{"compound": "SnSb₂Te₃", "space_group": "No. 164", "method": "r2SCAN+rVV10", "net magnetization [Bohr magnetons per atom]": 0.00}